rhombohedral aluminium carbide, +2.4% shear strain between [1-100] and [11-20] by DFT-HSE06 => average distance from each atom to its closest neighbor 1.955 angstrom, shortest bond length from Al to its first coordination sphere 1.913 angstrom, longest center-to-vertex distance in the Al coordination polyhedron 2.192 angstrom
stannic oxide (SnO$_{2}$) in #136, on the lattice of TiO2 by DFT-PBEsol => average distance from each atom to its closest neighbor 1.951 angstrom, average of the 6 shortest interatomic distances from the Sn site 1.958 angstrom
ZnCo$_{3}$Mn$_{5}$Nb$_{3}$ in #156, +1.5% uniaxial strain along [0001], other dimensions held by DFT-PBEsol => average distance from each atom to its closest neighbor 2.450 angstrom, shortest bond length from Zn to its first coordination sphere 2.743 angstrom, longest center-to-vertex distance in the Zn coordination polyhedron 2.868 angstrom
triniobium aluminide (Nb$_{3}$Al) in #123, +3% shear strain between [110] and [001] by DFT-r2SCAN => average distance from each atom to its closest neighbor 2.797 angstrom, shortest bond length from Nb to its first coordination sphere 2.796 angstrom, longest center-to-vertex distance in the Nb coordination polyhedron 3.394 angstrom
Sc$_{5}$GaInSb$_{7}$ in #160, on the lattice of InGaAl5Sb7 by DFT-r2SCAN => average distance from each atom to its closest neighbor 2.679 angstrom, average of the 4 shortest interatomic distances from the Sc site 2.709 angstrom
Ga$_{4}$AlAsBi$_{4}$ in #44, on the lattice of Ga4AlAsSb4 by DFT-r2SCAN => average distance from each atom to its closest neighbor 2.606 angstrom, average of the 4 shortest interatomic distances from the Bi site 2.657 angstrom
Cu3N in Pm-3m, +3.6% shear strain between [001] and [110] by DFT-r2SCAN => average distance from each atom to its closest neighbor 1.894 angstrom, shortest bond length from N to its first coordination sphere 1.894 angstrom, longest center-to-vertex distance in the N coordination polyhedron 1.894 angstrom
Cu$_{5}$Mn in #65, on the lattice of MnNi5 by DFT-PBEsol => average distance from each atom to its closest neighbor 2.460 angstrom, average of the 12 shortest interatomic distances from the Cu site 2.469 angstrom
Sn$_{2}$BO$_{3}$Br in #150, on the lattice of Pb2BO3Br by DFT-r2SCAN => average distance from each atom to its closest neighbor 1.923 angstrom, average of the 3 shortest interatomic distances from the Sn site 2.259 angstrom
NbW$_{2}$Ge$_{2}$ in #127, on the lattice of Hf2NbGe2 by DFT-r2SCAN => average distance from each atom to its closest neighbor 2.683 angstrom, average of the 6 shortest interatomic distances from the W site 2.747 angstrom
In5AlAs4Sb2 in Pmm2, +3.6% shear strain between [010] and [100] by DFT-r2SCAN => average distance from each atom to its closest neighbor 2.631 angstrom, shortest bond length from Al to its first coordination sphere 2.536 angstrom, longest center-to-vertex distance in the Al coordination polyhedron 2.651 angstrom
CrMo$_{4}$Si$_{3}$ in #140, +1% biaxial strain in the (100) plane, other dimensions held by DFT-r2SCAN => average distance from each atom to its closest neighbor 2.500 angstrom, shortest bond length from Cr to its first coordination sphere 2.410 angstrom, longest center-to-vertex distance in the Cr coordination polyhedron 2.478 angstrom
Rb$_{2}$GeBr$_{4}$ in #139, on the lattice of Cs2GeBr4 by DFT-PBEsol => average distance from each atom to its closest neighbor 2.998 angstrom, average of the 9 shortest interatomic distances from the Rb site 3.762 angstrom
Bi$_{3}$Ga$_{4}$Sb in #107, on the lattice of In4Bi3Sb by DFT-PBEsol => average distance from each atom to its closest neighbor 2.933 angstrom, average of the 12 shortest interatomic distances from the Ga site 3.469 angstrom
Ta$_{2}$Se$_{3}$ in #11, +1.5% biaxial strain in the (100) plane, other dimensions held by DFT-r2SCAN => average distance from each atom to its closest neighbor 2.584 angstrom, shortest bond length from Se to its first coordination sphere 2.517 angstrom, longest center-to-vertex distance in the Se coordination polyhedron 3.145 angstrom
C$_{6}$H$_{4}$F$_{8}$N$_{2}$O$_{6}$ in #2, -1.5% uniaxial strain along [100], other dimensions held by HSE06+D3 => average distance from each atom to its closest neighbor 1.260 angstrom, shortest bond length from O to its first coordination sphere 1.199 angstrom, longest center-to-vertex distance in the O coordination polyhedron 1.424 angstrom